Calculated properties

When Au at the Σ5 (001) twist grain boundary in bcc Mo (substituting on the most compressed Mo site, one solute atom per 0.99 nm²) is calculated with DFT-r2SCAN (remark: this method missed its lab check), the dopant or impurity segregation energy, bulk Mo substitutional site as zero (negative if trapped) is -0.79 eV. We ran DFT-PBEsol on the Mo(110)/BCC Ta(110) coincidence interface doped with Pt (one solute atom per 0.63 nm², matched at 9:8 surface cells, rotated by 19.5°, Ta strained by 1.1% and 1.1%) (remark: not checked against measurements; an idealized interface, with no sites tried inside the Ta; an atom of the conductor has entered the other material) and found that its solute segregation energy to the lowest-energy site from a substitutional site in bulk Mo (negative if bound) is -1.32 eV. We ran DFT-r2SCAN on magnesium segregated at the Mo(110)∥TiN(001) coincidence interface (substituting for Mo 3.2 Å from the interface plane, one solute atom per 0.84 nm², matched at 12:10 surface cells, rotated by 26.2°, TiN strained by -1.9% and -4.1%) (remark: not checked against measurements; an idealized interface, with no sites tried inside the TiN) and found that its dopant or impurity segregation energy, bulk Mo substitutional site as zero (negative if trapped) is -0.23 eV. When V at the coincidence interface of Mo(110) with β-Si3N4(0001) (substituting on the most open Mo site, one solute atom per 1.05 nm², matched at 15:2 surface cells, rotated by 19.5°, Si3N4 strained by 3.6% and 1.5%) is calculated with DFT-r2SCAN (remark: not checked against measurements; an idealized interface, with no sites tried inside the Si3N4), the dopant or impurity segregation energy, bulk Mo substitutional site as zero (negative if trapped) is 0.11 eV. When Ge at the coincidence boundary between Mo (110) and 3C-SiC (111) terminated by Si (substituting on the most open Mo site, one solute atom per 0.84 nm², matched at 6:5 surface cells, rotated by 19.5°, SiC strained by 2.3% and 0.2%) is calculated with DFT-r2SCAN (remark: not checked against measurements; an idealized interface, with no sites tried inside the SiC), the dopant or impurity segregation energy, bulk Mo substitutional site as zero (negative if trapped) is 0.29 eV.